Calculated properties

Within r2SCANh, AlTi2O5 (Cmcm) is found to have a calculated band gap of 0.95 eV.